compound	symmetry	system	functional	remark	calculated bandgap [eV]	experimental value
chalcopyrite BeSiAs₂	I-42d, No. 122	-	GW (G0W0@PBEsol)	-	1.54	-
Y8Si5C	I-4	-	optB88-vdW	-	0.00	-
tetragonal HgCu₄	I4/m, No. 87	-2% strain applied along the [110] axis	PBEsol	-	0.00	-
black orthorhombic CsPbI₃	-	(001) biaxial strain, ε = +0.5%	r2SCAN+SOC	-	2.19	-
orthorhombic Ca₂PdNiZn	Imm2, No. 44	(001) biaxial strain, ε∥ = +3%, ε⊥ = 0	PBEsol	-	0.00	-
tetragonal NiPt₅Fe₂	I4/mmm, No. 139	-	LDA+SOC	-	0.00	-
orthorhombic ordered Cs₀.₆Li₀.₄Cl	Imm2, No. 44	-	PBEsol	-	5.23	-
orthorhombic Au₂GeSSe₂	Cmc2₁, No. 36	-	LC-ωPBE	doubtful: it relaxed to a cell whose proportions differ from the given one's by over 8%	6.47	-
trigonal VTa₂	P-3m1, No. 164	in the VMo₂ lattice	HSE06	-	0.00	-
LaPd2Ga	R-3m	-	HSE06	-	0.00	-
rhombohedral CaSb₂ZrO₆	R3, No. 146	-	TM	-	3.16	-
orthorhombic Rb₄Li₂BiSb	Amm2, No. 38	+3% strain applied along the [001] axis	WC	-	0.48	-
orthorhombic Zn₃Se₂Te	Pmm2, No. 25	-	GW (G0W0@PBEsol)	-	1.88	-
2H-ZnSe	-	(10-10) biaxial strain, ε∥ = -4.5%, ε⊥ = 0	HISS	-	3.30	unstrained ZnSe (wurtzite, P63mc): band gap = 2.8 eV (0 K, direct)
rhombohedral Pb₂Hg₂S₃Se	R-3m, No. 166	-	HSE06	doubtful	0.31	-
orthorhombic Sc₃Se₂S	Immm, No. 71	-	rSCAN	-	0.00	-
monoclinic ordered Sc₀.₅Ga₀.₅N	P2/m, No. 10	(100) biaxial strain, ε = -1.2%	RS-DDH	-	2.35	-
hawleyite (CdS)	-	-	rev-vdW-DF2	-	0.93	band gap = 2.53 eV (zincblende, 300 K, direct)
monoclinic Cu₂CdSiSTe₂Se	Cm, No. 8	-	HSE06	-	1.26	-
triclinic Lu₃CuO₆	P-1, No. 2	-	LDA	-	0.44	-
cubic Ca₂ScRuO₆	Fm-3m, No. 225	-	r2SCAN+SOC	not the ground state	0.47	-
rhombohedral In₂Al₅Sb₇	R3m, No. 160	in the In₂Ga₅Sb₇ lattice	GW (G0W0@r2SCAN)	-	1.33	-
rhombohedral In₃Al₂P₂Sb₃	R3m, No. 160	in the Ga₃Al₂P₂Sb₃ lattice	rMS-RPBEl	-	0.00	-
rhombohedral LiNa₂BiCl₆	R3, No. 146	-	HSE06	-	5.03	-